Simulation summary

According to transition-state theory on HSE06-D3(BJ)//r2SCAN+rVV10 with a ωB97M-V cluster correction, the etch step (*O)SiF3 + HF(g) → *OH + SiF4(g) (HF breaking the last Si-O back bond; once the site has reacted with 2 HF) on α-quartz SiO2(10-10) with 7.6 vicinal silanols per nm² (1.31 nm² cell) (remark: r2SCAN+rVV10 missed its lab check on barriers) has a common logarithm of the rate in s⁻¹ per empty site for crossing the barrier from the gas at 1 Torr and 25 °C of -10.9, a common logarithm of the rate in s⁻¹ per empty site for crossing the barrier from the gas at 1 Torr and 250 °C of -5.4, a common logarithm of the rate in s⁻¹ per empty site for crossing the barrier from the gas at 1 Torr and 600 °C of -2.4, a log10 k (k in s⁻¹, reaction from the adsorbed state, 25 °C) of -9.4, a log10 k (k in s⁻¹, reaction from the adsorbed state, 250 °C) of -0.1 and a log10 k (k in s⁻¹, reaction from the adsorbed state, 600 °C) of 4.8. According to transition-state theory on HSE06-D3(BJ)//r2SCAN+rVV10, the reaction GeH3SiH3(g) + H* → SiH3* + GeH4(g) (exchange with a surface group; the two bonds swap partners) at a surface Ge atom on Ge(110):H (1.36 nm² simulation cell) (remark: not checked against measurements) has a lg(r/s⁻¹) per free surface site, gas → TS, 1 Torr, 300 °C of -14.1, a lg(r/s⁻¹) per free surface site, gas → TS, 1 Torr, 400 °C of -11.6, a lg(r/s⁻¹) per free surface site, gas → TS, 1 Torr, 500 °C of -9.8, a log10 of the surface reaction rate constant in s⁻¹, starting from the adsorbed state, at 300 °C of -6.3, a log10 of the surface reaction rate constant in s⁻¹, starting from the adsorbed state, at 400 °C of -3.4 and a log10 of the surface reaction rate constant in s⁻¹, starting from the adsorbed state, at 500 °C of -1.4. According to transition-state theory on HSE06-D3(BJ)//r2SCAN+rVV10, the reaction N-SiH(NH2)(NMe2)* + NH3 → N-SiH(NH2)2* + HNMe2 (co-reactant's ligand exchange; following N-H* + SiH(NMe2)3 → N-SiH(NMe2)2* + HNMe2 and then N-SiH(NMe2)2* + NH3 → N-SiH(NH2)(NMe2)* + HNMe2; the grafted Si is bonded to one NH of the surface) on β-Si3N4(0001) surface with 6.0 NH2/nm² and 6.0 NH/nm² (computational cell spanning 1.50 nm^2) (remark: r2SCAN+rVV10 missed its lab check on barriers) has a log_10 r for barrier crossing from the gas phase (r in s⁻¹ per unoccupied site, p = 1 Torr, T = 100 °C) of -13.0, a log_10 r for barrier crossing from the gas phase (r in s⁻¹ per unoccupied site, p = 1 Torr, T = 200 °C) of -9.9, a log_10 r for barrier crossing from the gas phase (r in s⁻¹ per unoccupied site, p = 1 Torr, T = 300 °C) of -7.9, a log_10 r for barrier crossing from the gas phase (r in s⁻¹ per unoccupied site, p = 1 Torr, T = 400 °C) of -6.4, a base-10 logarithm of the forward reaction rate constant (s⁻¹) from the adsorbed complex at 100 °C of -7.5 and a base-10 logarithm of the forward reaction rate constant (s⁻¹) from the adsorbed complex at 200 °C of -3.7. At the transition-state theory on HSE06-D3(BJ)//r2SCAN+rVV10 level, the reaction Si3H8(g) → Si2H5* + SiH3* (dissociative adsorption; Si2H5 goes to the Ge atom and SiH3 to the Sn atom) at the two atoms of one dimer (bare Ge and bare Sn) on otherwise hydrogen-terminated Ge(001) 2x1 surface (2.56 nm² simulation cell) (remark: r2SCAN+rVV10 missed its lab check on barriers; one fragment hasn't reached its own site) shows a lg(r/s⁻¹) per free surface site, gas → TS, 1 Torr, 300 °C of 3.8, a lg(r/s⁻¹) per free surface site, gas → TS, 1 Torr, 400 °C of 3.3, a lg(r/s⁻¹) per free surface site, gas → TS, 1 Torr, 500 °C of 2.9, a log10 of the surface reaction rate constant in s⁻¹, starting from the adsorbed state, at 300 °C of 8.9, a log10 of the surface reaction rate constant in s⁻¹, starting from the adsorbed state, at 400 °C of 9.4 and a log10 of the surface reaction rate constant in s⁻¹, starting from the adsorbed state, at 500 °C of 9.7.